Compound & System & Theory & Remark & ΔH(298 K) relative to separated reactants [kJ mol⁻¹] \\
\hline
product complex of the gas-phase ligand exchange Zr(N(CH3)2)4 + Al(CH3)3 → Zr(N(CH3)2)3(CH3) + Al(N(CH3)2)(CH3)2 & 2S+1 = 1 & PW6B95-D3(BJ)//ωB97X-D3(BJ) & not checked against measurements & -152.2 \\
pre-reactive complex for the oxidative addition reaction NiCl$_{2}$ + H$_{2}$S → NiH(SH)Cl$_{2}$ in the gas phase & spin multiplicity 3 & PW6B95-D3(BJ)//ωB97X-D3(BJ) & not checked against measurements & -68.0 \\
pre-reaction complex of the gas-phase protolysis Hf(CH$_{3}$O)$_{4}$ + CH$_{3}$CH$_{2}$OH → Hf(CH$_{3}$CH$_{2}$O)(CH$_{3}$O)$_{3}$ + CH$_{3}$OH & 2S+1 = 1 & ωB97M-V//ωB97X-D3(BJ) & not checked against measurements & -57.4 \\
entrance-channel complex of the gas-phase ScHBr$_{2}$ + AlH$_{3}$ → ScH$_{2}$Br + AlH$_{2}$Br exchange reaction & 2S+1 = 1 & r2SCAN-D4//ωB97X-D3(BJ) & not checked against measurements & -194.4 \\
reactant complex of the gas-phase abstraction Ni(EtCp)2 + CH3 → Ni(cyclo[C(CHCH3)CHCHCHCH])(EtCp) + CH4 & S = 1/2 & r2SCAN-D4//ωB97X-D3(BJ) & not checked against measurements & -54.8 \\
the product complex of the gas-phase ligand exchange In(CH3)3 + SnCl4 → In(CH3)2Cl + Sn(CH3)Cl3 & singlet & r2SCAN-D4//ωB97X-D3(BJ) & not checked against measurements & -150.1 \\
product complex of the gas-phase protolysis Nb((CH3)3CN)(N(CH3)2)3 + CH3CH(CH3)OH → Nb(CH3CH(CH3)O)((CH3)3CN)(N(CH3)2)2 + HN(CH3)2 & 2S+1 = 1 & PBE0-D3(BJ)//ωB97X-D3(BJ) & not checked against measurements & -104.8 \\
product complex of the gas-phase protolysis Ni(CH2CHCH2)Cp + HN(CH3)2 → Ni(N(CH3)2)Cp + CH3CHCH2 & 2S+1 = 1 & PBE0-D3(BJ)//ωB97X-D3(BJ) & not checked against measurements & 16.7 \\
reactant complex of the gas-phase protolysis Co(EtCp)2 + HCOOH → Co(EtCp)(HCOO) + EtCpH & doublet; EtCpH: 1-ethylcyclopentadiene & PBE0-D3(BJ)//ωB97X-D3(BJ) & not checked against measurements & -26.2 \\
intermediate of the gas-phase oxidative addition Rh(EtCp) + SiH2Cl2 → RhH(SiHCl2)(EtCp) & triplet electronic state, with both the bonds the reaction breaks and those it forms & r2SCAN-D4//ωB97X-D3(BJ) & not checked against measurements & -176.4 \\
product complex for the gas-phase ligand-exchange reaction TaHF$_{4}$ + SiH$_{4}$ → TaH$_{2}$F$_{3}$ + SiH$_{3}$F & 2S+1 = 1 & r2SCAN-D4//ωB97X-D3(BJ) & not checked against measurements & 39.7 \\
intermediate of the gas-phase ligand exchange MoF$_{5}$ + Al(N(CH$_{3}$)$_{2}$)3 → Mo(N(CH$_{3}$)$_{2}$)F$_{4}$ + Al(N(CH$_{3}$)$_{2}$)2F & multiplicity 2, with the old bond retained and the new bond formed & ωB97M-V//ωB97X-D3(BJ) & not checked against measurements & -215.9 \\
pre-reaction complex of the gas-phase silylation IrCl3 + SiH2Cl2 → Ir(SiHCl2)Cl2 + HCl & triplet & PBE0-D3(BJ)//ωB97X-D3(BJ) & not checked against measurements; strong spin-orbit coupling is left out & -116.6 \\
pre-reaction complex of the gas-phase protolysis RuClF(CO)3 + HF → RuF2(CO)3 + HCl & singlet & r2SCAN-D4//ωB97X-D3(BJ) & not checked against measurements & -89.6 \\
pre-reaction complex of the gas-phase protolysis Ga(OH)$_{2}$F + H$_{2}$O → Ga(OH)$_{3}$ + HF & 2S+1 = 1 & PW6B95-D3(BJ)//ωB97X-D3(BJ) & not checked against measurements & -73.2 \\
the reactant complex of the gas-phase ligand exchange Co(Me-amd)2 + Zn(C2H5)2 → Co(Me-amd)(C2H5) + Zn(Me-amd)(C2H5) & quartet; Me-amd: N,N'-dimethylacetamidinate & PBE0-D3(BJ)//ωB97X-D3(BJ) & not checked against measurements & -49.9 \\